Simulation summary

With PBEsol, we obtain for Al1 Ga1 In4 P6 (space group P1, No. 1) a hole mass (harmonic mean over directions) of 0.182 m_e and an energy of mixing from In2GaP3 and In2AlP3 in the Cm structure of 0.462 meV/atom.
With rev-vdW-DF2, we obtain for Hg1 Pb1 Se2 (space group R3m, No. 160) a hole mass (harmonic mean over directions) of 0.848 m_e.
With AM05, we obtain for Ga1 La1 O6 Sc2 (space group R3, No. 146) a hole mass (harmonic mean over directions) of 1.764 m_e.
Calculations on barium zirconate (space group I4/mcm, No. 140) with PBEsol (remark: doubtful) yield a hole mass (harmonic mean over directions) of 1.706 m_e.
Calculations on ordered K0.25Rb0.75H (space group Pm-3m, No. 221) with PBE yield a hole mass (harmonic mean over directions) of 0.890 m_e, a shear modulus (Hill average) of 9.58 GPa, a Young's modulus (Hill average) of 23.08 GPa, a highest zone-centre vibration of the computed cell of 587.3 cm⁻¹, an energy of mixing from RbH and KH in the Fm-3m structure of 6.198 meV/atom and a Poisson's ratio (Hill average) of 0.205.
Calculations on a 2D sheet of ε-indium monoselenide (3 layers) with rSCAN yield a hole mass (harmonic mean over directions) of 1.572 m_e.
Calculations on C1 Si22 Sn1 (space group P1, No. 1) with LDA (remark: doubtful: it relaxed to a cell whose proportions differ from the given one's by over 8%) yield a hole mass (harmonic mean over directions) of 0.255 m_e and an energy of mixing from SnSi11 and CSi11 in the C2 structure of 9.691 meV/atom.
Calculations on Bi1 Ga1 In2 O6 (space group R3, No. 146) with WC yield a hole mass (harmonic mean over directions) of 1.927 m_e and an energy of mixing from In3GaO6 and Bi3GaO6 in the R3 structure of -2.254 meV/atom.